Simulation summary

| Formula | Symmetry | Case | Method | Remark | Result | expt. |
|---|---|---|---|---|---|---|
| ordered Sn0.5Si0.5O2 | F-43m, #216 | - | PBEsol | - | lowest optical phonon at the zone centre (negative if imaginary) -123.2 cm⁻¹ | - |
| HfSiC2 | R3m, #160 | - | PET-OMat-S (machine-learned potential) | - | lowest optical phonon at the zone centre (negative if imaginary) 128.0 cm⁻¹ | - |
| Ge3S2Te | P-3m1, #164 | - | r²SCAN | - | lowest optical phonon at the zone centre (negative if imaginary) -151.8 cm⁻¹ | - |
| Al3Co | P4/mmm, #123 | - | LDA | - | lowest optical phonon at the zone centre (negative if imaginary) 94.67 cm⁻¹ | - |
| wurtzite GaP | P63mc, #186 | - | SevenNet-l3i5+D3(BJ) (machine-learned potential) | - | lowest optical phonon at the zone centre (negative if imaginary) 80.98 cm⁻¹ | - |
| Hg3CdMgSe5 | Imm2, #44 | - | r²SCAN | - | lowest optical phonon at the zone centre (negative if imaginary) 17.33 cm⁻¹ | - |
| cobalt blue (Al2CoO4) | - | under biaxial strain of +3.6% in the (001) plane | PBEsol | - | lowest optical phonon at the zone centre (negative if imaginary) 172.7 cm⁻¹ | - |
| WMoN2 | P63/mmc | - | MACE-MPA-0 (machine-learned potential) | - | lowest optical phonon at the zone centre (negative if imaginary) 86.10 cm⁻¹ | - |
| Sn5PbC6 | P3m1, #156 | - | PET-MAD-S 1.6 (machine-learned potential) | - | lowest optical phonon at the zone centre (negative if imaginary) 48.83 cm⁻¹ | - |
| cubic BiK3 | - | uniaxially strained by +1% along [110] | SevenNet-l3i5+D3(BJ) (machine-learned potential) | - | lowest optical phonon at the zone centre (negative if imaginary) 62.77 cm⁻¹ | - |
| In6As5Sb | Cm, #8 | - | PET-OMat-S (machine-learned potential) | - | lowest optical phonon at the zone centre (negative if imaginary) 31.54 cm⁻¹ | - |
| Al2NP | Amm2 | - | PET-OMat-S+D3(BJ) (machine-learned potential) | doubtful: it relaxed to a cell whose proportions differ from the given one's by over 8% | lowest optical phonon at the zone centre (negative if imaginary) -255.8 cm⁻¹ | - |
| Ru3Ir | Pm-3m, #221 | - | PBEsol | - | lowest optical phonon at the zone centre (negative if imaginary) 124.0 cm⁻¹ | - |
| CuSbTe2 | R3m, #160 | - | PET-OMAD-S (machine-learned potential) | - | lowest optical phonon at the zone centre (negative if imaginary) 18.49 cm⁻¹ | - |
| AuNaTe | P4/nmm, #129 | - | PBE | - | lowest optical phonon at the zone centre (negative if imaginary) -38.25 cm⁻¹ | - |
| rhombohedral KO3I | R3m | - | PBEsol | - | lowest optical phonon at the zone centre (negative if imaginary) 89.89 cm⁻¹; mean electronic relative permittivity 4.160; long-wavelength refractive index (mean over directions) 2.039; birefringence (extraordinary less ordinary index) -0.169 | KO3I (triclinic, P1): refractive index = 1.828 (single crystal, at 500 nm, middle principal value) |
| Hf3GeO8 | Cmmm, #65 | - | PBEsol | - | lowest optical phonon at the zone centre (negative if imaginary) 76.93 cm⁻¹ | - |
| ordered Ge0.875Sn0.125 | P3m1, #156 | - | SevenNet-0 (machine-learned potential) | - | lowest optical phonon at the zone centre (negative if imaginary) 26.36 cm⁻¹ | - |
| HfTlCsF6 | P3m1, #156 | - | PET-MAD-S 1.6 (machine-learned potential) | - | lowest optical phonon at the zone centre (negative if imaginary) 35.91 cm⁻¹ | - |
| Al2Mo | P4/mmm, #123 | - | PBE | - | lowest optical phonon at the zone centre (negative if imaginary) 153.9 cm⁻¹ | - |
| ordered Ga0.875Al0.125As | P-4m2, #115 | - | GFN1-xTB (tight binding) | - | lowest optical phonon at the zone centre (negative if imaginary) 35.84 cm⁻¹ | - |
| AlBNSb | P-6m2, #187 | - | LDA | - | lowest optical phonon at the zone centre (negative if imaginary) -234.7 cm⁻¹ | - |
| rutile-type CaCl2 | - | - | PBE | - | lowest optical phonon at the zone centre (negative if imaginary) 16.91 cm⁻¹; mean electronic relative permittivity 2.737; long-wavelength refractive index (mean over directions) 1.654; birefringence (extraordinary less ordinary index) 0.030 | CaCl2 (hydrophilite, Pnnm): refractive index = 1.605 (at 589 nm) |
| In3GaSe4 | P3m1 | -1% biaxial strain in the (0001) plane | PET-OMat-S+D3(BJ) (machine-learned potential) | - | lowest optical phonon at the zone centre (negative if imaginary) 17.49 cm⁻¹ | - |
| Mn2LiO3 | C2/c, #15 | - | MACE-MPA-0 (machine-learned potential) | not the ground state | lowest optical phonon at the zone centre (negative if imaginary) 71.42 cm⁻¹ | - |
| gray As | R-3m | - | PBE | - | lowest optical phonon at the zone centre (negative if imaginary) 180.4 cm⁻¹ | - |
| Pd2CaP2 | I4/mmm, #139 | - | r²SCAN | - | lowest optical phonon at the zone centre (negative if imaginary) 71.23 cm⁻¹ | - |
| LuNbO4 | P-4m2 | - | PET-OMAD-S (machine-learned potential) | - | lowest optical phonon at the zone centre (negative if imaginary) -119.3 cm⁻¹ | - |
| wurtzite GaAs | P63mc | - | PET-MAD-S 1.6 (machine-learned potential) | - | lowest optical phonon at the zone centre (negative if imaginary) 63.04 cm⁻¹ | - |
| Eu3In2O5F2 | I4/mmm | - | SevenNet-l3i5 (machine-learned potential) | - | lowest optical phonon at the zone centre (negative if imaginary) -109.2 cm⁻¹ | - |
| MoWS2Se2 | - | nanosheet | GFN1-xTB (tight binding) | - | lowest optical phonon at the zone centre (negative if imaginary) 57.97 cm⁻¹ | - |
| SnSiS2Se2 | P2/m, #10 | - | PBE+D3(BJ) | - | lowest optical phonon at the zone centre (negative if imaginary) 94.14 cm⁻¹ | - |